{"compound": "IGZO", "space_group": "P2/m", "system": "substitutional W on the In site next to interstitial O, with an ordered cation distribution, In sublattice site surrounded by 6 O at 2.19 Å on average, net spin moment 1 μB when the charge is +2 and 0 μB when it is +1, in a metastable geometry when it is +1", "method": "r2SCAN", "remark": "one charge is never the lowest (negative U)", "mass-weighted structural difference ΔQ = (Σ mi ΔR_i²)^½ between charge states +2 and +1 [amu^½ Å]": 4.27, "largest atom displacement on changing charge state, +2/+1 [Å]": 0.24}
{"compound": "α-alumina", "system": "substitutional W on the Al site, total magnetic moment 3 μB for q = 0 and 2 μB for q = -1", "method": "HISS", "remark": "a lower state was found; this method missed its lab check", "(0/−) CTL above the VBM [eV]": 7.91, "(0/−) CTL below the CBM [eV]": 1.53}
{"compound": "trimethylsilylated α-cristobalite SiO₂(101) (2.4 OSiMe3/nm², 2.4 OH/nm²)", "system": "gain peak (mostly the antisymmetric C-H stretch of CH3 bonded to Si) in the infrared difference spectrum (after less before, reacting groups only, field normal to the surface, 20 cm-1 line width) of the step O-H* + SiMe3(NMe2) → O-SiMe3* + HNMe2, 1.6 nm² supercell", "method": "r2SCAN+rVV10", "remark": "such values missed their lab check in r2SCAN+rVV10; one of several forms of this termination; the product may have lower forms", "harmonic frequency [cm^-1]": 3089}
{"compound": "otherwise clean GaSb(110) surface", "system": "reaction AsH2* + H* → AsH* + H2(g) (elimination from an adsorbed fragment; the group's H leaves with the other site's H) at two bonded surface atoms (Ga-AsH2 and Sb-H), surface cell area 1.58 nm²", "method": "rev-vdW-DF2//r2SCAN+rVV10", "remark": "not checked against measurements; the path's product lies well above the lowest", "E_rxn to fully separated products [eV]": 0.22, "ΔEr to the adsorbed product state, prior to desorption [eV]": 0.18, "desorption energy of the gaseous product [eV]": 0.04}
{"compound": "HN(CH3)2 adsorbed on Al-terminated NiAl(100)", "method": "RPBE//rev-vdW-DF2", "remark": "the same calculation in rev-vdW-DF2 missed its lab check on binding energies", "adsorption free energy in the harmonic approximation at 200 °C and 10 Pa [eV]": 0.59, "adsorption free energy in the harmonic approximation at 300 °C and 10 Pa [eV]": 0.85, "adsorption free energy in the harmonic approximation at 400 °C and 10 Pa [eV]": 1.10}
{"compound": "SiH₃N(CH₃)₂(ads) → N(CH₃)₂(ads) + SiH₃(ads) on Si-terminated WSi₂(112) (tetragonal phase) precovered with 6.4×10¹⁴ Br atoms/cm²", "system": "1.24 nm² surface supercell", "method": "harmonic transition-state theory on optB88-vdW//rev-vdW-DF2", "remark": "the same calculation in rev-vdW-DF2 missed its lab check on clean surfaces' barriers; the layer has a lower arrangement that the search missed; the surface itself rearranges; may be too fast, as any rise to the separated fragments isn't counted", "base-10 logarithm of the reaction probability per incident gas molecule at 300 °C, if not blocked by the layer": -19.8}
{"compound": "hexagonal gallium nitride", "system": "substitutional Sc on the Ga site next to interstitial N, total magnetic moment 1 μB for q = 0 and 0 μB for q = -1", "method": "HISS", "remark": "such barriers missed their lab check, and real ones can be far lower", "classical thermal barrier for electron capture from the 1D configuration-coordinate model, starting charge state 0 [eV]": 0.12, "Marcus barrier for conduction-band electron capture by the 0 charge state [eV]": 0.01, "classical thermal barrier for hole capture from the 1D configuration-coordinate model, starting charge state -1 [eV]": 2.11, "nonradiative hole capture barrier in the Marcus approximation, charge state -1 before capture [eV]": 0.86}
{"compound": "Sr- and Nb-codoped o-HfO₂ (Pca2₁), Sr at 3.12% and Nb at 6.25% of the cation sublattice", "system": "stress-free, one Hf₂₉Nb₂SrO₆₄ SQS, monodomain, 1 = long axis, 3 = polarization direction with fluorite as the nonpolar reference", "method": "PBEsol", "remark": "not checked against measurements", "piezoelectric constant e33 [C/m²]": -1.34, "piezoelectric constant e31 [C/m²]": -1.73, "piezoelectric constant e32 [C/m²]": -1.46, "piezoelectric constant e15 [C/m²]": -0.22, "piezoelectric constant e24 [C/m²]": 0.76}
{"compound": "ZrO₂(-111) (monoclinic, clean surface)", "system": "C atom (bonded to 3 H and S) of intact adsorbed MeSH, adsorbate coverage of 0.75 per nm²", "method": "r2SCAN+rVV10", "remark": "at best metastable, as a reacted form is lower", "bond distance R(C–H) [Å]": 1.09, "bond distance R(C–S) [Å]": 1.81, "height h above the top non-H atom of the adsorbate-free slab [Å]": 1.9}
{"compound": "a shorted capacitor of wurtzite Al0.67Sc0.33N (0001) between Pd(110) electrodes", "system": "8 cation planes thick, ordered alloy with zigzag chains of the rarer cation, fcc Pd strained to fit the film, abrupt single-domain model", "method": "spin-polarized r2SCAN+rVV10 on geometries relaxed without spin", "remark": "the same calculation in HSE06 missed its lab check; the electrode is strained by up to 5.6%; an electrode reconstructed", "electron Schottky barrier height with polarization pointing away from the interface [eV]": 2.22, "electron SBH at the interface on the head side of the polarization vector [eV]": 1.43, "hole Schottky barrier height with polarization pointing away from the interface [eV]": 0.82, "EF − EV at the interface that the polarisation points towards [eV]": 1.61}
{"compound": "c-boron nitride", "system": "substitutional Au on the B site, chemical potentials referenced to the elemental phases", "method": "r2SCAN with HSE06 band edges", "remark": "not converged with the cell's size; not checked against measurements", "E_form (EF at midgap) [eV]": 14.86, "q minimizing the formation energy E_f(q) at EF = Eg/2 above the VBM [e]": 0.00}
{"compound": "Ge", "space_group": "Fd-3m", "system": "ordered alloy with Sn on 1 of 16 Ge sites, neutral Ge15Sn cell of symmetry R3m, in tension along [111], other stresses relaxed", "method": "PBEsol", "remark": "not checked against measurements; earlier instabilities weren't tested", "ideal tensile strength σ_ideal at the first Cauchy stress maximum [GPa]": 12.6, "critical engineering strain εc at peak tensile stress [%]": 17.5, "change in ideal tensile strength relative to the pure host [%]": -7.5}
{"compound": "amorphous multicomponent oxide with In, Ga and Zn cations in a mole ratio of 1:4:1", "system": "O atom (bonded to 1 In and 2 Ga; 2.94 Å from the defect) at interstitial H (charge +1; as a hydroxyl; nearest metals Ga at 2.4 Å, Zn at 2.5 Å, In at 2.6 Å, In at 2.8 Å and Zn at 3.4 Å)", "method": "HSE06 on r2SCAN geometries", "remark": "such values missed their lab check; a learned potential made the glass", "electric quadrupole coupling constant C_Q of the O-17 nucleus [MHz]": 5.19}
{"compound": "gaseous BF(NH2)2", "system": "name: diaminofluoroborane", "method": "binary-encounter-Bethe (BEB) theory on G0W0 levels//ωB97X-D3(BJ)", "remark": "not checked against measurements", "electron kinetic energy at the ionisation cross-section peak (E_peak) [eV]": 88}
{"compound": "gaseous GeF4(NMe3)", "system": "name: tetrafluoro(trimethylamine)germanium", "method": "binary-encounter-Bethe (BEB) theory on G0W0 levels//ωB97X-D3(BJ)", "remark": "not checked against measurements", "total ionization cross section at an incident electron energy of 12 eV [Å²]": 0.00300, "total ionization cross section at an incident electron energy of 15 eV [Å²]": 0.391, "total ionization cross section at an incident electron energy of 20 eV [Å²]": 3.43, "total ionization cross section at an incident electron energy of 30 eV [Å²]": 9.15, "total ionization cross section at an incident electron energy of 50 eV [Å²]": 14.9, "total ionization cross section at an incident electron energy of 70 eV [Å²]": 16.9}
{"compound": "reaction Al(C2H5)2(Cp)* → Al(C2H5)2* + (Cp)* on Al-terminated Ni2Al3(10-11)", "method": "rev-vdW-DF2", "remark": "this method missed its lab check; an adsorbate's ring lies on the surface, and has nearly left its metal; the barrier may be too low, as DFT didn't follow the whole path", "Ea from the adsorbed reactant [eV]": 0.25}
{"compound": "amorphous In-Zn oxide (In:Zn = 1:3)", "system": "In atom (bonded to 4 O and 1 H; to 5 O without the defect; 2.09 Å from the defect) at an O vacancy holding one H (charge +1; as H on metal; the missing O was bonded to 3 In and 1 Zn; nearest metals In at 2.0 Å, In at 2.3 Å, Zn at 2.6 Å, In at 2.7 Å and In at 3.6 Å)", "method": "r2SCAN", "remark": "such values missed their lab check, which had only other elements; a learned potential made the glass", "C_Q (e²qQ/h) of ¹¹⁵In [MHz]": 374, "quadrupole asymmetry parameter η": 0.44}
{"compound": "gaseous HfCl3(NH2)", "system": "name: amidotrichlorohafnium", "method": "binary-encounter-Bethe (BEB) theory on G0W0 levels//ωB97X-D3(BJ)", "remark": "not checked against measurements", "total ionization cross section at an incident electron energy of 12 eV [Å²]": 0.160, "total ionization cross section at an incident electron energy of 15 eV [Å²]": 2.40, "total ionization cross section at an incident electron energy of 20 eV [Å²]": 6.63, "total ionization cross section at an incident electron energy of 30 eV [Å²]": 12.0, "total ionization cross section at an incident electron energy of 50 eV [Å²]": 16.2, "total ionization cross section at an incident electron energy of 70 eV [Å²]": 16.9}
{"compound": "3C-SiC", "space_group": "F-43m", "system": "Ga on Si's site, 3C polytype, charge 0, spin 1/2, about C3v symmetry, nucleus: C with 4 Si at 1.89 to 1.90 Å, 2.97 Å from the atom with the most spin, mean of 3 alike", "method": "HSE06", "isotropic ¹³C hyperfine coupling constant [MHz]": 7.51, "b(¹³C) (where A∥ = a + 2b) [MHz]": 6.11, "∫(ρ↑ − ρ↓) dV over the atom's Voronoi cell [electrons]": 0.054, "s-orbital spin population in the atom's PAW sphere [electrons]": 0.002, "l = 1 component of the spin population in the atom's PAW sphere [electrons]": 0.033}
{"compound": "amorphous Ga-Zn oxide (Ga:Zn = 5:1)", "system": "O atom (bonded to 3 Ga; 3.02 Å from the defect) at interstitial H (charge -1; as H on metal; nearest metals Ga at 1.6 Å, Ga at 2.6 Å, Ga at 2.7 Å, Ga at 2.8 Å and Zn at 2.9 Å)", "method": "r2SCAN", "remark": "such values missed their lab check; a learned potential made the glass; usually not the lowest form at this charge", "electric quadrupole coupling constant C_Q of the O-17 nucleus [MHz]": 5.55, "quadrupole asymmetry parameter η": 0.61}
{"compound": "polar orthorhombic hafnium oxide", "space_group": "Pca2₁", "system": "substitutional C on the O site next to substitutional N on the O site, lowest-energy configuration for each charge state", "method": "HSE06", "remark": "not checked against measurements", "defect relaxation volume in charge state +3 at EF = E_VBM [Å^3]": 7.6, "defect relaxation volume in charge state +3 at EF = E_CBM [Å^3]": 11.9, "formation energy shift per percent of tensile biaxial (001) strain, q = +3, at EF = EV [meV/%]": -83, "formation energy change per unit tensile strain under [100] uniaxial stress, q = +3, EF at the valence band maximum [meV/%]": -89}
{"compound": "ZrSiO4", "space_group": "I41/amd", "system": "La on Zr's site next to a vacancy of O, in its lowest form at each charge", "method": "DD-r2SCAN", "remark": "not checked against measurements", "defect relaxation volume in charge state -2 at EF = E_VBM [Å^3]": 14.9, "defect relaxation volume in charge state -2 at EF = E_CBM [Å^3]": 6.3}
{"compound": "substitutional Cl at the O site in a-InGaZnO with In:Ga:Zn = 1:1:2", "system": "O site originally coordinated by Ga (1.88 Å) and three Zn (2.02, 2.07, 2.08 Å), EF at the CBM, referenced to ½Cl₂ and ½O₂", "method": "r2SCAN", "remark": "a learned potential made the glass; not checked against measurements; one site in one model; may include the glass's own relaxation", "E_f (q = +1) [eV]": 1.12}
{"compound": "amorphous In-Ga oxide (In:Ga = 1:5)", "system": "In atom (bonded to 5 O; 3.20 Å from the defect) at interstitial H (charge -1; as H on metal; nearest metals In at 1.8 Å, In at 2.0 Å, Ga at 2.8 Å, Ga at 2.8 Å and In at 3.2 Å)", "method": "r2SCAN", "remark": "not checked against measurements; a learned potential made the glass; usually not the lowest form at this charge; includes a lasting rearrangement of the glass; without the cell's charged background, about 0.2 eV higher per unit of positive charge; with the core hole its sign may differ", "initial-state ΔBE(In 1s) vs. the In mean in the defect-free film [eV]": 0.18, "ΔEB(In 1s, initial state) with respect to the same site in the defect-free cell [eV]": 0.09}
{"compound": "amorphous Si3N4 with 4.3 F and 4.3 NH per nm²", "system": "etch step (*N)SiF3 + Cl(g) → *N• + SiClF3(g) (Cl• breaking the last Si-N back bond, from the Si side; once the site has reacted with 2 HF), one Si at the site coordinated before the step to F at 1.57, 1.58 and 1.58 Å and N at 1.67 Å, 1.16 nm² simulation cell", "method": "r2SCAN+rVV10", "remark": "its edge-sharing tetrahedra may be unusually reactive; one patch of a glass that a learned potential made; one site of one small amorphous model; the surface is metastable, as it has a lower form; without the halogen atom's spin-orbit coupling", "zero-point vibrational energy correction to the overall reaction energy, separated reactants to separated products [eV]": -0.03}
{"compound": "niobium disilicide", "space_group": "P6₂22", "system": "vacancy-mediated migration of Ge, Si-substitutional, in a pair with V_Si, rich limits at Δμi = 0 or zero vacancy formation energy, whichever is reached first, without other compounds", "method": "optB86b-vdW on r2SCAN geometries", "remark": "the same calculation in r2SCAN missed its lab check; diffusion in real samples may be far faster", "Nb-rich activation energy for diffusion via equilibrium vacancies [eV]": 2.28, "Si-rich activation energy for diffusion via equilibrium vacancies [eV]": 3.08}
{"compound": "clean (100) facet of TiN", "system": "ordered monolayer of the phosphonic acid C6H2F5O3P (R-PO(OH)2 → RPO3H* + ½ H2, R = pentafluorophenyl), surface density 2.8 molecules per nm², 1 in each cell", "method": "rev-vdW-DF2", "remark": "this kind of calculation missed its lab check", "monolayer thickness (top atom of the uncoated surface to top atom of the molecules, excluding H) [Å]": 7.3}
{"compound": "an O vacancy near the interface of HfO2/SiO2 on Si0.75Ge0.25(001) strained to Si", "system": "2.8 Å into the amorphous SiO2 from interface 1, the upper (001) face of Si0.75Ge0.25 against SiO2", "method": "TASK", "remark": "one site in one model; shallow levels aren't counted", "stable charge from the valence band maximum to the conduction band minimum of Si₀.₇₅Ge₀.₂₅ [e]": 0.00}
{"compound": "rhombohedral lanthanum aluminate", "system": "substitutional Ca on the La site, lowest-energy configuration for each charge state", "method": "HSEsol", "remark": "rough, as the host's stress is far from linear; not checked against measurements", "defect relaxation volume in charge state -1 at EF = E_VBM [Å^3]": -1.9, "defect relaxation volume in charge state -1 at EF = E_CBM [Å^3]": -0.1, "formation energy shift per percent of tensile biaxial (001) strain, q = -1, at EF = EV [meV/%]": 43, "formation energy change per unit tensile strain under [100] uniaxial stress, q = -1, EF at the valence band maximum [meV/%]": 8}
{"compound": "Ir", "space_group": "Fm-3m", "system": "free-standing 2.04 nm diameter [100] nanowire, 88 atoms per repeat", "method": "RPBE on rescaled r2SCAN geometries", "remark": "not checked against measurements", "per-atom excess energy E_exc vs. bulk (0 K) [eV atom⁻¹]": 0.493, "excess energy normalized by the nominal surface area at 0 K [J/m^2]": 2.76}
{"compound": "F-covered bixbyite In₂O₃(111) with 3.4 F atoms per nm²", "system": "reaction In* + F* + CH3COOH(g) → In(CH3COO)* + HF(g) at a top In atom (originally bonded to 3 O and 3 F), surface unit cell of 1.78 nm²", "method": "RPBE//r2SCAN+rVV10", "remark": "not checked against measurements; a state may be metastable", "reaction energy of the ligand's uptake [eV]": 0.42}
{"compound": "Mg3 cluster adsorbed on clean InP(110)", "system": "minimum-energy configuration found, non-reacted with the surface", "method": "rev-vdW-DF2", "remark": "the same calculation in r2SCAN+rVV10 missed its lab check; may include a change of the surface itself; a cluster fell apart in this method; the flat form isn't level", "formation energy per metal atom (reference: bulk metal) [eV]": -0.09, "energy released per atom on forming the adsorbed cluster from free gas-phase atoms (positive if exothermic) [eV]": 1.46}